{"compound": "Lu-doped layered hexagonal AlN (8.33% of cation sites, layers held flat)", "system": "film constrained in plane to the (0001) net of the wurtzite phase, equibiaxial strain +1%, alloy modeled by one Al44Lu4N48 SQS", "method": "r2SCAN+rVV10", "mean qB(Al) [e]": 2.52, "mean qB(Lu) [e]": 1.90, "mean qB(N) [e]": -2.47}
{"compound": "InP (indium monophosphide)", "system": "substitutional C on the In site", "method": "r2SCAN+rVV10", "Bader charge on C for defect charge state q = +1 [e]": -0.94, "Bader charge on C for defect charge state q = 0 [e]": -1.51, "Bader charge on C for defect charge state q = -1 [e]": -1.72}
{"compound": "a-In-Zn-O (cation ratio In:Zn = 1:1)", "system": "O atom (bonded to 2 In and 2 Zn; 3.74 Å from the defect) at an O vacancy (charge +2; the missing O was bonded to 4 In; nearest metals In at 1.8 Å, In at 2.3 Å, In at 2.7 Å, In at 2.7 Å and In at 3.4 Å)", "method": "r2SCAN", "remark": "not checked against measurements; a learned potential made the glass; the structure isn't a minimum in HSE06; includes a lasting rearrangement of the glass; without the cell's charged background, about 0.2 eV higher per unit of positive charge; with the core hole its sign may differ", "initial-state O 1s binding energy relative to the average for oxygen in the defect-free film [eV]": 0.05, "initial-state O 1s core-level shift (CLS) from the same atom's binding energy in the pristine structure [eV]": -0.04}
{"compound": "gas-phase dissociative electron attachment e⁻ + TaCl3(NMe2) → TaCl3 + NMe2⁻", "method": "B2GP-PLYP-D3(BJ)//ωB97X-D3(BJ)", "remark": "not checked against measurements; a ground state's spin is unsure", "thermodynamic threshold energy at 0 K [eV]": 3.49}
{"compound": "gas-phase silylation Ir(Me-amd)(CO)2 + SiH4 → Ir(SiH3)(CO)2 + HMe-amd", "system": "HMe-amd: N,N'-dimethylacetamidine, Me-amd: N,N'-dimethylacetamidinate", "method": "r2SCAN-D4//ωB97X-D3(BJ)", "remark": "not checked against measurements", "enthalpy of reaction at 298 K [kJ mol⁻¹]": 114.2}
{"compound": "tetragonal SrCd2Ge2", "space_group": "No. 139", "system": "geometry optimized at the r²SCAN level", "method": "PBEsol + Boltzmann transport with a constant relaxation time", "remark": "the same calculation in r2SCAN missed its lab check on Hall coefficients for a constant mean free path; the mean Hall coefficient's sign depends on the scattering that is assumed", "initial slope dρ_H/dB of the ordinary Hall resistivity for B ∥ a at 295 K (negative if electron-like) [×10⁻¹⁰ m³/C]": 7.08, "ordinary Hall coefficient R0 in the low-field limit (T = 295 K, H ∥ c, negative for electrons) [×10⁻¹⁰ m³/C]": 4.76, "ordinary RH at 295 K (low-field limit, directional average, negative if electron-like) [×10⁻¹⁰ m³/C]": 6.31}
{"compound": "gas-phase elimination of an atomic fluorine anion from MoO2F⁻ to leave MoO2", "method": "ωB97M-V//ωB97X-D3(BJ)", "remark": "not checked against measurements", "E_diss at 0 K [eV]": 4.85}
{"compound": "gas-phase reaction NbI5 + HCOOH → Nb(HCOO)I4 + HI", "method": "PW6B95-D3(BJ)//ωB97X-D3(BJ)", "remark": "the same calculation in ωB97M-V missed its lab check on transition metals' reaction enthalpies", "enthalpy of reaction at 298 K [kJ mol⁻¹]": -1.7}